a Si dangling bond with two C back-bonds and one N back-bond near the nitridated SiO₂/4H-SiC(112̄0) interface (0.6 Å into the 4H-SiC from interface 2, total charge 0, reaction: Si• + HF → Si-F + H) was studied in HSE06 + transition-state theory with a kT/h prefactor (remark: one path at one site in one model; not checked against measurements), where its log10 of the zero-point-corrected forward rate per second (at 125 °C) equals 4.8, its log10 of the zero-point-corrected forward rate per second (at 400 °C) equals 8.4, its log10 of the zero-point-corrected reverse rate per second (at 125 °C) equals -8.9 and its log10 of the zero-point-corrected reverse rate per second (at 400 °C) equals 0.3.